Computed values

Task: estimate the harmonic transition-state theory on RPBE//rev-vdW-DF2 result for bond cleavage in MoO2(NH)Br* yielding MoO2NBr* and H* on the Mo/N-terminated (001) facet of β-phase Mo2N.
Answer: log10 of the reverse rate constant in s⁻¹ at 300 °C, per site at unit coverages 1.8

Q: What does HSE06 on r²SCAN geometries give for an O atom (bonded to 1 In, 1 Ga and 1 Zn; 2.73 Å from the defect) at interstitial H (charge +1; as a hydroxyl; nearest metals Ga at 2.4 Å, Zn at 2.4 Å, Ga at 2.6 Å, In at 2.9 Å and Ga at 3.1 Å) in amorphous indium gallium zinc oxide with an atomic ratio of In:Ga:Zn = 1:3:6 (remark: such values missed their lab check; a learned potential made the glass)?
A: The oxygen-17 quadrupolar coupling C_Q is 5.63 MHz.

Task: estimate the r²SCAN+rVV10 result for a rearranged form of bare β-Ga2O3(010), after replacing 2.9 O per nm² by S (1.37 nm² supercell) (remark: from a provisional projection).
Answer: mean S-Ga ICOHP for added S bonded to 2 Ga -6.47 eV and mean ICOBI per S–Ga bond, added S with 2 Ga neighbours 0.96

Q: What does ωB97M-V//ωB97X-D3(BJ) give for the gas-phase dissociative ionization e⁻ + Si(OH)(OEt)3 → Si(OH)(OEt)2 + OEt⁺ (rearranged) + 2 e⁻ (remark: not checked against measurements)?
A: The thermochemical threshold at 0 K is 11.63 eV.

Task: estimate the B2GP-PLYP-D3(BJ)//ωB97X-D3(BJ) result for the gas-phase dissociative ionization e⁻ + SbH2Me → SbH2 + CH3⁺ + 2 e⁻ (remark: not checked against measurements).
Answer: thermochemical threshold at 0 K 12.10 eV

Task: estimate the ωB97M-V//ωB97X-D3(BJ) result for gas-phase bond cleavage in SO2Br⁻ yielding SO2 + Br⁻ (remark: not checked against measurements).
Answer: dissociation energy (T = 0 K) 0.85 eV

Q: What does HSE06-D3(BJ)//r²SCAN+rVV10 give for the reaction Si3H8(g) → Si2H5* + SiH3* (dissociative adsorption) at two bonded surface atoms (bare Ge and bare Ge) on otherwise H-covered Ge(110) (1.36 nm² cell) (remark: not checked against measurements)?
A: The adsorption energy before reaction, E(adsorbed) − E(separated) is -0.77 eV and the energy of the product relative to the separated reactants is -2.28 eV.

Q: What does scalar-relativistic r²SCAN give for the tin–lutetium neutral-atom pair in isolation (for the lowest-energy unrestricted determinant found)?
A: The number of unpaired electrons (nα − nβ) at r = 0.4 Å is 3, the number of unpaired electrons (nα − nβ) at r = 0.45 Å is 3, the number of unpaired electrons (nα − nβ) at r = 0.5 Å is 3, the number of unpaired electrons (nα − nβ) at r = 0.6 Å is 3, the number of unpaired electrons (nα − nβ) at r = 0.7 Å is 3 and the number of unpaired electrons (nα − nβ) at r = 0.8 Å is 3.

Task: estimate the PBE0-D3(BJ)/SMD//B3LYP-D4 result for aqueous peracetic acid oxidation of the Ge-Si bond in a Ge(OSiH3)(SiH3)2-SiH3 cluster representing SiGe with a native oxide layer (microsolvated by 3 additional waters, etchant at 1 mol L⁻¹, alternative to the lowest-energy path found, oxidation in a single step) (remark: this method missed its lab check; ωB97M-V's barriers for Ge and SiGe are far above those from measured etch rates).
Answer: Gibbs free energy barrier at 25 °C (largest rise from the reactants or any preceding minimum) 81.4 kJ/mol

Task: estimate the r²SCAN+rVV10 result for the reaction Si-N + HF → Si-F + H-N of one molecule with one Si-N bond in Si4O5N2 (amorphous) (one site picked for a low-lying TS, d(Si–N) = 1.62 Å, ∠Si–N–Si = 142°, attacked Si bound to 3 N + 1 O, leaving N to 2 Si) (remark: barely checked against measurements; a learned potential made the glass; probably about 0.2 eV too low, to judge by coupled cluster on molecules; the highest of 3 saddles; the attacked bond doesn't fully break; a higher saddle may lie on the way).
Answer: ΔE‡ (relative to the separated gas molecule and glass) -0.28 eV and energy barrier relative to the most stable pre-reaction complex at the bond 0.30 eV

Task: estimate the r²SCAN+rVV10 result for the removal of one surface atom as SiCl(g) on initially bare Si(100), with buckled dimers (p(2×2)), after adsorbing 5.1 Cl per nm² (1.18 nm² cell) (remark: not checked against measurements; an upper bound).
Answer: energy cost of removal at the easiest site found, with any ligands abstracted from the surface 6.08 eV

Task: estimate the LAK + Landauer transport result for Al guest atoms at the symmetric (20-21)[1-210] tilt boundary of hcp Ru (dopant on Ru site, 4.18 dopant atoms/nm²) (remark: the same calculation in r2SCAN missed its lab check on pure metals' clean boundaries; may not be converged).
Answer: RA_doped − RA_clean 0.289 fΩ m², resistance-area product 0.756 fΩ m², average electron reflection coefficient 53.2 % and Landauer conductance divided by cross-sectional area 0.7039 ×10¹⁵ S/m²

Q: What does scalar-relativistic r²SCAN give for the arsenic–zirconium neutral-atom pair in isolation (lowest electronic state found, interaction energy divided by the bare nuclear Coulomb repulsion) (remark: not checked against measurements)?
A: The Coulomb screening function at an internuclear distance of 0.7 Å is 0.0232, the Coulomb screening function at an internuclear distance of 0.8 Å is 0.0161 and the Coulomb screening function at an internuclear distance of 0.9 Å is 0.0116.

Task: estimate the r²SCAN result for a Te-on-O substitution in monoclinic zirconia (O site surrounded by 4 Zr atoms averaging 2.21 Å away, m_tot(q = +3) = 1 μB, m_tot(q = +2) = 0 μB, q = +2 not in its ground-state configuration) (remark: it has rearranged away from the named sites; one charge is never the lowest (negative U); such values missed their lab check).
Answer: reorganization energy in charge state +3, from the optimized geometry of charge state +2 1.05 eV, Huang–Rhys factor in charge state +3, starting from the geometry of charge state +2 32, effective phonon frequency ħΩ for charge state +3 in the +3/+2 configuration coordinate diagram 27 meV, reorganization energy in charge state +2, from the optimized geometry of charge state +3 1.20 eV, Huang–Rhys factor in charge state +2, starting from the geometry of charge state +3 37 and effective phonon frequency ħΩ for charge state +2 in the +3/+2 configuration coordinate diagram 28 meV

Q: What does r²SCAN+rVV10//rev-vdW-DF2 give for ScCl2* → ScCl* + Cl* on Al/Sc-terminated Al3Sc(111) (remark: this method puts whole depositions too far uphill)?
A: The surface reaction energy ΔE, each adsorbate in its own cell is 0.91 eV.

Q: What does r²SCAN+rVV10 give for the tetragonal polymorph of HfO2 (P42/nmc) with 3.12% of its cation sites taken by Si and 3.12% by Ti (relaxed lattice parameters and positions (zero stress), one Hf30SiTiO64 SQS, no configurational averaging) (remark: the tetragonal cell is distorted, and is tetragonal only on average)?
A: The mass density ρ is 10.171 g/cm^3 and the effective polar phonon wavenumber is 229 cm-1.

Task: estimate the r²SCAN-D4//ωB97X-D3(BJ) result for O⁻ formation from gaseous CrOBr3 by electron-induced ion-pair dissociation, leaving CrBr3⁺ (remark: not checked against measurements; a ground state's spin is unsure).
Answer: thermochemical threshold at 0 K 12.53 eV

Q: What does r²SCAN give for B2 LuHg?
A: The unit cell dimension a is 3.618 Å.
Experimentally, it has a = 3.607 Å (CsCl type, 298 K).

Q: What does PBEsol give for rock-salt TaC (Fm-3m) (r2SCAN structure)?
A: The ρ₀λ product (constant mean free path approximation) is 7.01 ×10⁻¹⁶ Ω m².

Q: What does r²SCAN with spin–orbit coupling give for LaNi5P3 (No. 63) (at the r2SCAN equilibrium geometry, lattice constants ordered a < c < b)?
A: The G/A (ballistic) across (111) is 0.452 ×10¹⁵ S/m².

Task: estimate the HSE06 result for the interstitial N2 molecule in InGaZnO4 (amorphous, 270 K/ps cooling) (relative to N2 gas with EF at the conduction band minimum, for a void-adjacent site whose q = 0 configuration is N2 bound end-on to In at 2.49 Å, distal N not metal-bound) (remark: a learned potential made the glass; not checked against measurements; without dispersion; one site in one model).
Answer: E^f (q = 0) 1.17 eV

Q: What does r²SCAN-D4//PBE0-D3(BJ) give for the gas-phase reaction Nb((CH3)3CN)(N(CH3)2)3 → Nb(CH3C(CH3)N)(N(CH3)2)3 + CH3 (remark: not checked against measurements)?
A: The reaction enthalpy at 298 K is 245.5 kJ/mol.

Q: What does CCSD(T)//ωB97X-D3(BJ) give for the gas-phase dissociation TeH(NHMe) → Te(NHMe) + H (remark: not checked against measurements)?
A: The bond dissociation energy at 0 K is 2.59 eV.

Task: estimate the ωB97M-V without VV10//ωB97X-D3(BJ) result for gaseous AlMe(NMe3) (name: methyl(trimethylamine)aluminium) (remark: not checked against measurements).
Answer: average static electronic dipole polarizability 17.2 Å3